DFT results

Formula; Symmetry; Method; Formation energy [eV/atom]
TiRhCuGa; F-43m; PBEsol; -0.53
Ga2Al2P3Sb; Cm; PBEsol; -0.35
CsKLiP; R3m; PET-OMat-S (machine-learned potential); -0.32
Zr4TiIn; P4/mmm; LDA; -0.11